First-principles data

| Formula | Space group | System | Functional | Remark | Near-Fermi-level density of states (DOS, window half-width ≈ 0.4 eV) [states/eV per atom] |
|---|---|---|---|---|---|
| YRhAu2 | P4/mmm | Sr substituting for Y, 1 in 8 | GGA-PBEsol | doubtful | 0.146 |
| A15 Nb3Ge | Pm-3n | Mg substituting for Nb, 8.33% Mg | mBEEF | - | 0.799 |
| tetragonal TiCoNi2Al4 | No. 123 | - | HSE | - | 0.325 |
| Ta2Nb2MoSe10 | R3m | neutral Ta vacancy (site 2 of 2), 45-atom cell | HSE06+D3(BJ) | - | 0.464 |